Within RPBE, isolated Ni_ad on Cu(111) (biaxial tension, ε = 1.5%) (remark: the same calculation in r2SCAN+rVV10 missed its lab check on metal adatoms) is found to have an adsorption energy from the free atom (negative if bound) of -2.556 eV.